Simulation summary

With HSEsol, we obtain for Ti2Nb2CN3 (C2/m) a density of states within about 0.2 eV of the Fermi energy of 0.249 states/eV per atom.
With r²SCAN, we obtain for a (100) slab of Hf2Te (C2/m) (7.5 Å thick layer) a density of states within about 0.2 eV of the Fermi energy of 0.763 states/eV per atom.